Computed values

a single Na adatom on Rh(110) | PBEsol | shortest interatomic distance to Rh at the top of the lowest hopping barrier 2.82 Å | vertical distance above the clean surface's outermost atom at the saddle of the minimum-barrier hop 2.03 Å | Bader charge at the transition state for the most favourable hop 0.81 e | abs(m_s) of the adatom from Hirshfeld partitioning, saddle point of the lowest-barrier hop 0.00 μB